Calculated properties

| formula | space group | theory | result |
|---|---|---|---|
| GeSn3Si2N8 | C2 | PBEsol | hole eff. mass (directional harmonic avg.) 1.450 mₑ |
| GeIn2STe3 | R3m | LDA | elastic stiffness constant C33 49.33 GPa; elastic stiffness constant C44 19.10 GPa; Hill-averaged Poisson ratio 0.284 |